{"compound": "Sn_Ga with added H near the a-HfO₂/a-InGaZnO₄ interface", "system": "z = 2.4 Å into amorphous InGaZnO₄, with z = 0 at interface 2", "method": "HSE06 hybrid DFT", "remark": "one site in one model; not checked against measurements", "H binding energy relative to interstitial H 5.8 Å into a-InGaZnO₄, positive if bound, E_F at the VBM of a-InGaZnO₄ [eV]": -0.32, "hydrogen binding energy with respect to interstitial H 5.8 Å into amorphous InGaZnO₄ (positive = bound), Fermi level in the middle of the amorphous InGaZnO₄ band gap [eV]": -0.32, "hydrogen binding energy with respect to interstitial H 5.8 Å into amorphous InGaZnO₄ (positive = bound), Fermi level at the conduction-band minimum of amorphous InGaZnO₄ [eV]": -0.32}
{"compound": "amorphous 3:1:1 indium-gallium-zinc oxide", "system": "In atom (bonded to 6 O; 3.94 Å from the defect) at an O vacancy holding one H (charge -1; as H on metal; the missing O was bonded to 3 In and 1 Zn; nearest metals In at 2.0 Å, Zn at 2.2 Å, In at 2.3 Å, In at 2.3 Å and Ga at 3.0 Å)", "method": "r2SCAN meta-GGA", "remark": "such values missed their lab check, which had only other elements; a learned potential made the glass; it may ionize in a larger cell; metals trap two of the electrons, and in HSE06 such forms are almost never as stable as charge +1; includes a lasting rearrangement of the glass", "nuclear quadrupole interaction constant C_Q(¹¹⁵In) [MHz]": -157, "quadrupolar asymmetry": 0.59}
{"compound": "the aqueous conversion of [Sn(C6H6O7)(H2O)] (distorted seesaw, singlet, ligand bound by 1 alcohol OH and 2 carboxyl O, protonated at carboxyl O and coordinated alcohol O) to [Sn(C6H6O7)(H2O)] (seesaw, singlet, ligand bound by 1 alcohol O and 2 carboxyl O, protonated at carboxyl O ×2)", "system": "ligand, in any protonation state: citrate", "method": "LC-ωPBE-D3(BJ)/SMD//B3LYP-D4 with no outer waters", "remark": "not checked against measurements", "standard ΔG at 25 °C [kJ/mol]": -2.9}
{"compound": "AlAs", "system": "substitutional beryllium on the aluminum site next to substitutional beryllium on the aluminum site (BeAl–BeAl), most stable geometry for each charge state", "method": "HSE06 hybrid DFT", "remark": "not checked against measurements", "relaxation volume in charge state 0 [Å³]": -13.0, "min. slope of formation energy vs. (001) biaxial tensile strain across orientational variants of the defect, charge 0 [meV/%]": 17, "biaxial strain coefficient of the defect formation energy ((001) plane, tensile positive), highest value over all orientations, charge state 0 [meV/%]": 160, "lowest slope of formation energy vs. tensile strain among defect orientations, uniaxial stress along [110], charge 0 [meV/%]": -23, "strain derivative of the defect formation energy for uniaxial stress along [110] (tensile strain positive), charge state 0, maximum over defect orientations [meV/%]": 118}
{"compound": "interstitial-type Zn defect near the boundary of non-crystalline Al₂O₃ on non-crystalline InGa₃Zn₂O₈", "system": "0.7 Å into the amorphous InGa3Zn2O8 from interface 2, bonded to 4 O at charge +2, Fermi level at the VBM of amorphous InGa3Zn2O8, against hcp Zn", "method": "r2SCAN meta-GGA", "remark": "one site in one model; includes a wider rearrangement of the stack; not checked against measurements", "E_form(q = +2) [eV]": -3.41}
{"compound": "gaseous CuCl(py)", "system": "name: chloro(pyridine)copper", "method": "CCSD(T)//ωB97X-D3(BJ)", "remark": "not checked against measurements", "VIE [eV]": 8.82, "AIE [eV]": 8.77, "electron affinity (vertical) [eV]": 0.49, "adiabatic electron affinity [eV]": 0.81, "VDE (anion) [eV]": 0.86}
{"compound": "cubic BAs", "system": "substitutional titanium on the boron site (TiB), total magnetic moment 0 μB for q = +1 and 1 μB for q = 0, metastable configuration at q = 0", "method": "DD-r²SCAN", "remark": "it has rearranged away from the named sites; such values missed their lab check", "photoluminescence linewidth at 0 K for recombination of a conduction-band electron with the defect in charge state +1 [eV]": 0.07, "spectral width of the emission at T = 0 K (h⁺ capture, initial q = 0) [eV]": 0.14}
{"compound": "monoclinic HfO2", "space_group": "P21/c", "system": "Si on Hf's site next to Ti on Hf's site, in its lowest form at each charge", "method": "HSE06 hybrid DFT", "remark": "not checked against measurements", "relaxation volume in charge state 0 [Å³]": -4.6, "slope of the defect formation energy versus biaxial strain in the (001) plane (tensile positive) for charge state 0 [meV/%]": 179, "slope of defect formation energy vs. axial tensile strain, uniaxial stress in the [100] direction, q = 0 [meV/%]": 2}